Calculated properties

Q: What does GFN1-xTB (tight binding) give for TaMo3S8 (Pmm2) (-1.6% uniaxial strain along [001]) (remark: doubtful: it relaxed to a cell whose proportions differ from the given one's by over 8%)?
A: The theoretical band gap is 0.00 eV.

Q: What does rev-vdW-DF2 give for WReS4 (P-6m2)?
A: The volume is 17.8 Å³/atom.